Crystal; Symmetry; System; Functional; Shortest Sn–Al separation, defect charge +1 [angstrom]; off-center displacement of Sn (charge state +1) [angstrom]; Shortest Sn–Al separation, defect charge 0 [angstrom]; off-center displacement of Sn (charge state 0) [angstrom]
Al4Sb3As; P-43m, #215; Sn_Sb center, ordered alloy; DD-RSH-CAM; 2.66; 0.11; 2.65; 0.04